Calculated properties

| formula | symmetry | theory | shear modulus [GPa] | E-modulus [GPa] | Poisson's ratio | density ρ [g/cc] | modulus of hydrostatic compression [GPa] | universal elastic anisotropy (A_U) |
|---|---|---|---|---|---|---|---|---|
| Mg2Ag4Sn | Immm | r²SCAN | 21.0 | 57.0 | 0.36 | 7.19 | 64.7 | 2.4 |
| Sr2RhPdAl6 | R-3m | r²SCAN | 46.2 | 116 | 0.25 | 4.21 | 78.5 | 0.40 |
| MnPt9Ga2 | P4/mmm | r²SCAN | 75.9 | 205 | 0.35 | 18.1 | 234 | 0.36 |
| VCoPd | #12 | r²SCAN | 76.5 | 204 | 0.33 | 9.28 | 203 | 0.86 |
| ZrIrGe | #189 | r²SCAN | 103 | 264 | 0.29 | 11.8 | 207 | 0.01 |
| C23H28N2O5 | #5 | r²SCAN+rVV10 | 4.6 | 12.1 | 0.31 | 1.33 | 9.9 | 4.3 |
| CaY2O2 | #139 | r²SCAN+rVV10 | 25.5 | 64.0 | 0.26 | 3.19 | 42.3 | 1.9 |
| RuPt2Au | #166 | r²SCAN | 70.6 | 193 | 0.37 | 18.6 | 238 | 0.74 |